Simulation summary

Task: estimate the DFT (PBEsol) result for GaN3Sc2 (Cmc2_1) (remark: doubtful: the cell and its end members may not have kept one structure).
Answer: energy relative to the composition-weighted average of GaN and ScN in their P63mc forms 116.9 meV per atom